Computed values

solid Ti2(C3H9NSi)2(C5H4Me)2Cl2 (C3H9NSi has SMILES C[Si](C)(C)[N-2]), molecular crystal, space group P-421c, 4 formula units per primitive cell
functional: rev-vdW-DF2
D_calc: 1.374 g/cm^3
lattice constant a: 13.366 Å
lattice constant c: 13.512 Å

Y,Ta-codoped polar orthorhombic ZrO2 (Pca2₁) with 12.5% Y and 12.5% Ta on the cation sites, stress-free, one quasi-random Zr24Y4Ta4O64 cell
functional: r²SCAN+rVV10
mass density ρ: 6.525 g/cm^3
effective polar optical phonon frequency: 294 cm-1

solid Zn4(dmae)4(Me)4, molecular crystal, space group P42/n, 2 formula units per primitive cell
functional: rev-vdW-DF2
D_calc: 1.492 g/cm^3
lattice constant a: 13.343 Å
lattice constant c: 8.429 Å
lowest optic mode frequency at the Brillouin-zone centre: 22 cm-1

monoclinic (P21/c) ZrO2, clamped to the polar phase's (101) plane at +1% biaxial strain, in its own lowest orientation
functional: r²SCAN+rVV10
mass density ρ: 5.981 g/cm^3
effective polar optical phonon frequency: 319 cm-1